Simulation summary

Q: What does harmonic transition-state theory on RPBE//rev-vdW-DF2 give for the conversion of adsorbed MoO₂Cl₂ and adsorbed silicon into adsorbed MoO₂Cl and adsorbed SiCl on Mo(321)?
A: The log10 of the forward rate constant in s⁻¹ (200 °C, per site at unit coverages) is 2.9, the log10 of the forward rate constant in s⁻¹ (300 °C, per site at unit coverages) is 4.7, the log10 of the forward rate constant in s⁻¹ (400 °C, per site at unit coverages) is 6.0 and the log10 of the backward rate constant in s⁻¹ (300 °C, per site at unit coverages) is 8.4.

Q: What does r2SCAN+rVV10 give for the reaction O-H* + RuCp2 → O-Ru(C5H5)* + CpH (RuCp2 = bis(cyclopentadienyl)ruthenium) at a full inhibitor layer of bis(dimethylamino)dimethylsilane (bound by SiMe2(NMe2)2 + H* → SiC4H12N* + C2H7N; 2.1 per nm²) on a-SiO₂ slab with 4.1 surface OH per nm² (1.45 nm² supercell) (remark: not checked against measurements; one patch of a glass that a learned potential made; the separated products may be too high; the slab has a lower form)?
A: The reaction energy (from the separated reactants to the separated products) is 2.28 eV.

Q: What does transition-state theory on rev-vdW-DF2//r2SCAN+rVV10 give for the reaction N-H* + MoCl5 → N-MoCl4* + HCl on a-Si₃N₄ surface bearing 4.3 NH₂ groups and 4.3 NH groups per nm² (1.16 nm² surface unit cell, gas-phase pressure of 10 Pa) (remark: this method missed its lab check on sticking probabilities; its edge-sharing tetrahedra may be unusually reactive; one patch of a glass that a learned potential made; the slab has a lower form)?
A: The log10 of the reaction probability per collision (250 °C) is 0.0.

Task: estimate the PBE0-D3(BJ)//ωB97X-D3(BJ) result for the gas-phase dissociative electron attachment e⁻ + AlH2(hmds) → AlH2 + hmds⁻ (hmds: bis(trimethylsilyl)amido) (remark: not checked against measurements).
Answer: thermochemical threshold energy at 0 K 2.14 eV

Task: estimate the LAK on r2SCAN geometries result for an O atom (bonded to 4 In at 2.15 to 2.18 Å) in amorphous phase of In-Ga-Zn-O with 4:1:1 cation stoichiometry (sample 4, generated by quenching, no defect introduced) (remark: such values missed their lab check; a learned potential made the glass).
Answer: quadrupole coupling C_Q of ¹⁷O 2.33 MHz

Q: What does r2SCAN give for interstitial O₂ in a-InGaZnO₄ (cooling rate 3 K/ps) (defect charge 0, O₂ in the triplet state, with no O–metal bonding) (remark: a learned potential made the glass)?
A: The O-O bond length is 1.208 Å, the highest harmonic wavenumber of the defect's atoms, with the host held is 1557 cm-1 and the mean Bader charge of that O is -0.06 e.

Task: estimate the scalar-relativistic ωB97M-V result for a free pair of neutral rubidium and lanthanum atoms (lowest-energy state found, zero impact parameter, as a function of c.m. collision energy) (remark: not checked against measurements).
Answer: distance of closest approach (at 1 eV) 2.549 Å, distance of closest approach (at 3 eV) 2.289 Å, distance of closest approach (at 10 eV) 1.958 Å, distance of closest approach (at 30 eV) 1.623 Å, distance of closest approach (at 100 eV) 1.271 Å and distance of closest approach (at 300 eV) 0.967 Å

Q: What does r2SCAN + a Boltzmann size-effect model give for Li₂PdGa (F4̄3m, cubic) (monocrystalline with (110) top facet, current flow in the plane of that facet and normal to [11̄0], zero surface specularity) (remark: not checked against measurements; its bulk resistivity comes from a calculation that missed its lab check)?
A: The thin-film resistivity at 295 K (5 nm thick) is 16.4 μΩ cm, the thin-film resistivity at 295 K (10 nm thick) is 12.7 μΩ cm and the thin-film resistivity at 295 K (20 nm thick) is 10.7 μΩ cm.

Q: What does HSE06+rVV10 on r2SCAN+rVV10 geometries give for Zn adatom on a free-standing 1H-WS₂ monolayer with two neighbouring V_S2 column vacancies, top and bottom S missing in each (as adsorbed, periodic sheet model with 77 atoms)?
A: The highest filled level relative to the vacuum (on the atom's side) is -5.83 eV and the lowest empty level relative to the vacuum (on the atom's side) is -4.62 eV.

Q: What does PBEsol give for a 4-atom Nb cluster on W(110) (unreacted with the surface) (remark: the same calculation in r2SCAN+rVV10 missed its lab check)?
A: The energy of the heaped or upright form less the flat-lying form is 2.63 eV.

Task: estimate the RPBE result for the Σ57 (445)[1-10] symmetric tilt grain boundary in CsCl-type RuAl (remark: not checked against measurements).
Answer: work of separation 3.53 J/m²

Task: estimate the rev-vdW-DF2 result for an adlayer of CH2CHCH2 on Co/Si-terminated CoSi2(110) (1.21 nm² cell) (remark: not checked against measurements).
Answer: mean formation energy per adsorbate (0.8 per nm², against CH4(g) and H2(g)) 2.15 eV, mean formation energy per adsorbate (1.6 per nm², against CH4(g) and H2(g)) 2.15 eV, mean formation energy per adsorbate (2.5 per nm², against CH4(g) and H2(g)) 2.22 eV, mean formation energy per adsorbate (3.3 per nm², against CH4(g) and H2(g)) 2.24 eV, mean formation energy per adsorbate (4.9 per nm², against CH4(g) and H2(g)) 2.58 eV and mean formation energy per adsorbate (6.6 per nm², against CH4(g) and H2(g)) 3.02 eV